Task: estimate the r²SCAN result for a Zn atom (bonded to 4 O; 3.22 Å from the defect) at an O vacancy holding one H (charge +1; as H on metal; the missing O was bonded to 1 Ga and 2 Zn; nearest metals Zn at 1.7 Å, Zn at 1.9 Å, Ga at 2.4 Å, Zn at 2.8 Å and Zn at 2.8 Å) in gallium zinc oxide (amorphous, 1 Ga per 5 Zn) (remark: not checked against measurements; a learned potential made the glass; without the cell's charged background, about 0.2 eV higher per unit of positive charge; with the core hole its sign may differ).
Answer: Zn 1s binding energy shift without final-state effects, relative to the Zn average in the defect-free film -0.07 eV and Zn 1s BE shift (initial state only, same atom, defective minus pristine) 0.07 eV

Task: estimate the r2SCAN+rVV10 with HSE06 band edges result for iron at an interstitial site in Al2SbAs (P-4m2) (an ordered alloy, in the growth that favours it most, with chemical potentials relative to the elements of -0.1 eV for Fe) (remark: a lower state may be missing; not checked against measurements).
Answer: formation energy at the VBM for charge state +2 1.17 eV, formation energy at the VBM for charge state +1 1.14 eV, formation energy at the VBM for charge state 0 2.25 eV and E_form (E_F at midgap) 1.80 eV

Q: What does r2SCAN+rVV10 give for the reaction O-SbCl2* + Sb(SiMe3)3 → O-SbCl(Sb(SiMe3)2)* + SiMe3Cl (ligand swap with a co-reactant; following O-H* + SbCl3 → O-SbCl2* + HCl; the grafted Sb is bonded to one O of the surface) on α-cristobalite SiO2(101) with single silanols (one OH per surface Si) at 4.9 per nm² (1.63 nm² cell)?
A: The interatomic distance of the newly created Sb-Sb bond in the reaction product is 2.84 angstrom.

Q: What does r2SCAN+rVV10 give for Mg/W co-doped tetragonal HfO2 (P42/nmc) with 6.25% Mg and 6.25% W on the cation sites (stress-free, one quasi-random Hf28Mg2W2O64 cell) (remark: this method missed its lab check; the tetragonal cell is distorted, and is tetragonal only on average)?
A: The energy relative to the polar o-phase (Pca2_1) is 41.2 meV per formula unit.

Q: What does r2SCAN+rVV10 give for the reaction N-TiF3* + NH3 → N-TiF2(NH2)* + HF (co-reactant's ligand exchange; following N-H* + TiF4 → N-TiF3* + HF; the grafted Ti is bonded to one N of the surface) on TiN(111) capped by a complete NH layer occupying the next N layer's sites (0.93 nm² cell) (remark: this method missed its lab check on barriers)?
A: The E_a from the adsorbed state is 1.32 eV, the ΔE_TS with reactants at infinite separation as reference is 0.76 eV, the ΔE‡_rev (adsorbed products) is 0.14 eV and the overall activation energy, largest rise from any state to a later one, with desorption included is 1.87 eV.

Q: What does r²SCAN give for an O atom (bonded to 3 In and 1 Zn; 2.62 Å from the defect) at an O vacancy holding one H (charge -1; as H on metal; the missing O was bonded to 3 In and 1 Zn; nearest metals In at 1.8 Å, In at 2.2 Å, Zn at 2.2 Å, In at 2.3 Å and Zn at 3.7 Å) in amorphous In-Ga-Zn-O (In:Ga:Zn = 2:1:2) (remark: such values missed their lab check; a learned potential made the glass; it may ionize in a larger cell; metals trap two of the electrons, and in HSE06 such forms are almost never as stable as charge +1)?
A: The C_Q (e²qQ/h) of ¹⁷O is -1.99 MHz and the electric field gradient asymmetry parameter is 0.65.

Task: estimate the DD-r2SCAN result for a complex of titanium replacing hafnium and hydrogen at an interstitial site in hafnon (HfSiO4) (in its lowest form at each charge) (remark: the pair may not be bound; not checked against measurements).
Answer: relaxation volume for q = -2, E_F at the VBM 2.6 Å3 and defect relaxation volume in charge state -2 at E_F = E_CBM -5.2 Å3

Q: What does LAK on r2SCAN geometries give for a Zn atom (bonded to 4 O; 3.08 Å from the defect) at an O vacancy (charge 0; the missing O was bonded to 3 Ga; nearest metals Ga at 1.4 Å, Ga at 1.6 Å, Ga at 2.0 Å, Ga at 2.8 Å and Zn at 3.1 Å) in gallium zinc oxide (amorphous, 5 Ga per 1 Zn) (remark: such values missed their lab check; a learned potential made the glass)?
A: The ⁶⁷Zn C_Q is -26.2 MHz.

Q: What does r²SCAN give for a complex of tin replacing hafnium and nitrogen at an interstitial site in baddeleyite-type HfO2 (charge +1)?
A: The Bader charge of one O atom 2.9 Å from the defect center is -0.95 e, the average net Bader charge of 2 oxygen atoms at a distance of 3.0 Å from the defect centre is -1.34 e, the Bader charge of one O atom 3.1 Å from the defect center is -1.34 e, the Bader charge of one O atom 3.2 Å from the defect center is -1.34 e, the Bader charge of one O atom 3.4 Å from the defect center is -1.28 e and the Bader charge of one O atom 3.5 Å from the defect center is -1.33 e.

Q: What does rev-vdW-DF2//r2SCAN+rVV10 give for the removal of one surface atom as Zr(g) on initially unpassivated ZrN(100) with oxygen adsorbed to an areal density of 19.1 atoms/nm² (0.84 nm² cell) (remark: not checked against measurements; a rebuilt layer, which a real surface needn't reach; an upper bound; the slab may be too thin)?
A: The ΔE_rem (minimum over sites found, any ligands supplied by the surface) is 13.74 eV.

Task: estimate the r2SCAN+rVV10//rev-vdW-DF2 result for the cleavage of AlCl3* into AlCl2* and Cl* on the (110) face of Al/Ni-terminated NiAl predosed with 3.0 Me-amd per square nanometre (1.64 nm² cell, Me-amd: N,N'-dimethylacetamidinate) (remark: the same calculation in rev-vdW-DF2 missed its lab check on clean surfaces' barriers; any barrier to entering the layer is left out).
Answer: saddle-point energy with respect to the gaseous reactant -1.22 eV

Q: What does transition-state theory on r2SCAN+rVV10 give for the reaction Si-H + HBr → Si-Br + H2 of one molecule with one Si-H bond in hydrogenated amorphous SiC with 42 atomic percent hydrogen (simulated as Si40C44H60) (at one 1.5 Å bond picked for a low transition state, with the attacked Si bonded to 1 H and 3 C, and the leaving H to 1 Si) (remark: not checked against measurements; the glass is a bond-switching model; no tunnelling or back reaction)?
A: The log₁₀(k_0/s⁻¹) at 400 °C, with the zero-point term absorbed into the prefactor k_0 is 13.1.

Task: estimate the optB88-vdW//rev-vdW-DF2 result for the reaction Sc(Me-amd)Cp2* → Sc(cyclo[CCHCHCHCH])(Me-amd)(Cp)* + H* on Al/Sc-terminated Al3Sc(111) precovered with 15.3 Al per nm² (2.03 nm² cell, Me-amd: N,N'-dimethylacetamidinate) (remark: the same calculation in rev-vdW-DF2 missed its lab check on clean surfaces' barriers; the surface itself rearranges; the layer rearranges into a higher form than its reference, and a lower one may exist; the barrier may be too low, as DFT didn't follow the whole path; only an estimate, as no saddle converged).
Answer: forward activation barrier from the adsorbed reactant 0.73 eV and saddle-point energy with respect to the gaseous reactant -0.48 eV

Task: estimate the r²SCAN result for the F-43m InSb host with zinc incorporated at 6.25% of the indium lattice positions (9.0×10²⁰ cm⁻³) (periodic array of neutral dopants, at the undoped r2SCAN+rVV10 lattice) (remark: the same calculation in HSE06 missed its lab check).
Answer: spin-orbit correction to the optical mass of the rigid-band host at equal hole concentration 28 %

Q: What does r2SCAN+rVV10 give for a gain peak (mostly the symmetric C-H stretch of CH3 bonded to Si) in the infrared difference spectrum (after less before, reacting groups only, field normal to the surface, 20 cm-1 line width) of the step O-H* + SiMe3(NMe2) → O-SiMe3* + HNMe2 on Si(100)-(2×1):H,OH (one of each per dimer, OH at the same end of every dimer in a row) (1.2 nm² cell) (remark: not checked against measurements; the product may have lower forms)?
A: The IR intensity increase ΔI per cell, as one line of the same peak height is 2.7 km/mol.

Task: estimate the harmonic transition-state theory on rev-vdW-DF2 result for the elementary step RuCl2(CO)3* → RuCl(CO)3* + Cl* on RuSi(110) (CsCl structure, Ru/Si termination) precovered with 10.3 H nm⁻² (0.97 nm² cell) (remark: this method missed its lab check on clean surfaces' barriers; may be too fast, as any rise to the separated fragments isn't counted).
Answer: log10 k_f(200 °C) in s⁻¹ 8.3, log10 k_f(300 °C) in s⁻¹ 9.2, log10 k_f(400 °C) in s⁻¹ 9.8 and base-10 logarithm of the reaction probability per incident gas molecule at 300 °C, if not blocked by the layer 0.0

Task: estimate the r²SCAN result for a recoiling Se atom in WSe2 (2H polytype, bonded to 3 W, 150-atom cell at 0 K, at r2SCAN+rVV10's lattice, kicked about 3° off the line of one of its bonds, towards that neighbour, 3° from pointing at a bonded neighbour, 46° from the c axis, on a line that passes 0.1 Å from the W atom 2.5 Å ahead, one trajectory after a recoil of 35.7 eV) (remark: not checked against measurements).
Answer: stored defect energy after relaxation 9.05 eV

Task: estimate the optB88-vdW on rev-vdW-DF2 geometries result for an ordered monolayer of the aminosilane C10H17NSi (O-H* + R-SiMe2(NMe2) → O-SiMe2R* + HNMe2, R = phenyl) on hexagonal 4H-SiC(0001) with one OH per top-layer Si (2.04 molecules per nm², 1 per cell) (remark: this kind of calculation missed its lab check; on the hexagonally stacked one of this polytype's two terraces; such changes were mostly too negative; the uncoated slab has two close forms, which differ in work function; the reference surface relaxed to a lower form).
Answer: ΔWF upon coating (vacuum-level offset, band bending not included) -0.36 eV

Q: What does PBEsol on HSE06 geometries give for a complex of yttrium replacing germanium and hydrogen at an interstitial site in α-quartz GeO2 (P3121) (charge +1, spin 1/2, about C1 symmetry, nucleus: O with 1 Ge at 1.70 Å and 1 Y at 2.06 Å, 3.0 Å from the atom with the most spin) (remark: a lower, rearranged state exists)?
A: The a_iso(¹⁷O) is -6.56 MHz, the ¹⁷O dipolar hyperfine coupling T (A∥ = a_iso + 2T) is -14.3 MHz, the ¹⁷O C_Q is -5.08 MHz and the atomic spin population (Voronoi partitioning) is 0.094 electrons.

Q: What does LAK on r2SCAN geometries give for an In atom (neighbours O at 2.07, 2.12, 2.15 and 2.20 Å; nearest metal Ga at 2.94 Å; 1.98 Å from the defect) with the most spin in its sphere at an O vacancy with one H 2.8 Å away (charge 0; as H on metal; the missing O was bonded to 1 In, 1 Ga and 2 Zn; the metals nearest to the vacant site are Ga at 2.0 Å, In at 2.0 Å, Zn at 2.2 Å, Zn at 2.5 Å and In at 3.6 Å) in amorphous In-Ga-Zn oxide (In:Ga:Zn = 3:2:1) (remark: a learned potential made the glass; it may ionize in a larger cell; this form is never the stable one in HSE06)?
A: The s contribution to the local spin moment in the PAW sphere is 0.068 electrons, the p-projected spin density integrated over the atomic PAW sphere is 0.048 electrons and the d spin density integrated over the atom's PAW sphere is 0.007 electrons.

Task: estimate the r²SCAN result for an additional sodium atom in the amorphous TiB2 matrix (relaxed from the largest voids, mean over sites) (remark: a learned potential made the glass).
Answer: Na Bader charge in the transition state for the lowest-barrier migration hop 0.71 e, Bader volume of Na at the saddle point of the lowest-barrier hop 6.3 Å3, μ(Na) at the saddle point, lowest-barrier hop 0 μB and d_NN(Na) at the saddle point of the lowest-barrier hop 2.16 angstrom

Task: estimate the harmonic transition-state theory on RPBE//rev-vdW-DF2 result for the reaction Rh(CH2CHCHCH2)(Cp)* → Rh(CH2CHCCH2)(Cp)* + H* on Rh(111) precovered with 7.6 CO per nm² (1.57 nm² cell) (remark: may be too fast, as any rise to the separated fragments isn't counted).
Answer: base-10 logarithm of the reaction probability per incident gas molecule at 300 °C, if not blocked by the layer -29.4

Q: What does harmonic transition-state theory on optB88-vdW//rev-vdW-DF2 give for the transfer of one hydrogen atom from AlH(CH3)2* to the surface, leaving Al(CH3)2*, on F-modified IrAl(110) (Al/Ir-terminated, 9.8 preadsorbed F/nm²) (1.02 nm² cell) (remark: the same calculation in rev-vdW-DF2 missed its lab check on clean surfaces' barriers; the surface itself rearranges; the layer rearranges into a higher form than its reference, and a lower one may exist; an adsorbed state may be short-lived; it may split as it lands; the layer has a lower arrangement that the search missed; the saddle has no imaginary mode on a rigid slab; the search may have missed a lower arrangement of the layer; may include a further rebuilding of the surface)?
A: The log10 k_f(200 °C) in s⁻¹ is 9.8, the log10 k_f(300 °C) in s⁻¹ is 10.4 and the log10 k_f(400 °C) in s⁻¹ is 10.8.

Q: What does G0W0@ωB97X-D3(BJ)//ωB97X-D3(BJ) give for gaseous NBr2 (name: nitrogen dibromide) (remark: not checked against measurements)?
A: The binding energy of occupied level 13, counted from the highest, with levels of like energy grouped is 21.9 eV, the binding energy of occupied level 14, counted from the highest, with levels of like energy grouped is 25.3 eV, the binding energy of occupied level 15, counted from the highest, with levels of like energy grouped is 28.2 eV and the binding energy of occupied level 16, counted from the highest, with levels of like energy grouped is 29.1 eV.

Task: estimate the HSE result for iridium replacing gallium in 3C-GaP (net spin 0 μB at charge 0 and 1 μB at charge -1, in a metastable form at charge -1) (remark: the spin is unsure; such energies were too low in their lab check).
Answer: vertical transition energy for radiative electron capture, initial charge state 0 0.85 eV, vertical photoionization energy for electron emission from charge state -1 1.17 eV, vertical emission energy for radiative hole capture at charge state -1 1.09 eV and optical ionization energy (vertical) for hole detrapping from charge 0 1.41 eV

Task: estimate the ωB97M-V//ωB97X-D3(BJ) result for the gas-phase reaction of Ir(hfac)(CO)2 with CH3OH to give IrH(CH3O)(hfac)(CO)2 (hfac: hexafluoroacetylacetonate) (remark: this method missed its lab check on activation energies).
Answer: enthalpic barrier at 298 K from infinitely separated reactants along the singlet reaction path 154.0 kJ mol⁻¹

Task: estimate the HSE06 on r2SCAN+rVV10 geometries result for 2H-WSe2 (P63/mmc) with Br on 2.08% of the Se sites (6.7×10²⁰ cm⁻³) (bulk layered crystal, periodic array of neutral dopants, at the undoped r2SCAN+rVV10 lattice, no spin-orbit coupling) (remark: not checked against measurements).
Answer: calculated undoped host band gap 1.497 eV

Task: estimate the CCSD(T)//ωB97X-D3(BJ) result for gaseous Si(nBu)Cl3 (name: butyltrichlorosilane) (remark: not checked against measurements).
Answer: vertical IP 10.93 eV, adiabatic ionization energy 10.00 eV and E(neutral) − E(anion) at the anion's equilibrium geometry 2.45 eV

Q: What does PW6B95-D3(BJ)//ωB97X-D3(BJ) give for an intermediate in the gas-phase formation of Ir(CH3)4F2 and Al(CH3)2F from Ir(CH3)3F3 and Al(CH3)3 via ligand exchange (doublet, whose only reacting bonds are the old Al-C and the new Al-F, off the path) (remark: not checked against measurements; strong spin-orbit coupling is left out)?
A: The enthalpy relative to the separated reactants at 298 K is -196.0 kJ mol⁻¹.

Q: What does r2SCAN+rVV10 give for the band of the symmetric C-H stretch of CH3 bonded to Si (3 modes per cell) at the reacting site after the step SiMe3(NMe2) → SiMe3* + NMe2* on pristine Al(111) (1.1 nm² cell) (remark: the product may have lower forms)?
A: The d_avg of the bonds involved in the stretching mode is 1.096 angstrom and the axial component of the bond's Cartesian interatomic force constant is 29.7 eV/Å².

Task: estimate the collision-limit rate theory on PBE0-D3(BJ)//ωB97X-D3(BJ) result for the gas-phase protolysis ScBr3 + PH3 → Sc(PH2)Br2 + HBr (remark: the same calculation in ωB97M-V missed its lab check on rates; no saddle was found, and the real rate may be far lower).
Answer: log10 of an upper limit on the rate constant (cm³ molecule⁻¹ s⁻¹) at 100 °C in the high-pressure limit -29.6, log10 of an upper limit on the rate constant (cm³ molecule⁻¹ s⁻¹) at 200 °C in the high-pressure limit -25.0, log10 of an upper limit on the rate constant (cm³ molecule⁻¹ s⁻¹) at 300 °C in the high-pressure limit -22.0 and log10 of an upper limit on the rate constant (cm³ molecule⁻¹ s⁻¹) at 400 °C in the high-pressure limit -19.9

Q: What does optB88-vdW on rev-vdW-DF2 geometries give for an ordered monolayer of the phosphonic acid C12H11O3P (R-PO(OH)2 → RPO3H* + ½ H2, R = biphenyl-4-yl) on bare Co(0001) (3.81 molecules per nm², 2 per cell) (remark: not checked against measurements; uncertain by about 0.2 μB)?
A: The Δμ_spin of the ferromagnetic slab (coated − uncoated) is -0.1 μB per molecule.